First-principles data

At the optB88-vdW level, the point defect Pt_Al in Ti2AlN MAX phase (25% Pt) shows an average DOS within approximately ±0.4 eV of the Fermi level of 0.523 states/eV per atom.